Computed values

With r²SCAN, we obtain for KScW2O8 (P-3m1) an optical dielectric constant of 2.99, a min. optical phonon freq. of 57 cm⁻¹, a highest zone-centre vibrational frequency including the LO shift of 1018 cm⁻¹, a maximum refractive index n over all polarization directions of 1.75 and a max. principal BEC of Sc of 5.37 e.

Calculations on Hf3GeO8 (I-42m) with r²SCAN yield a ρ_calc of 9.43 g/cc, an E_compound − E_competing phases of 12 meV per atom and an E_coh of 7.11 eV atom⁻¹.

With r²SCAN, we obtain for Li2CdBr4 (Pmn21) an optical dielectric constant of 3.04.

With r2SCAN+rVV10, we obtain for PbTaS2 (P6_3/mmc) a net spin moment of 0.00 μB per atom.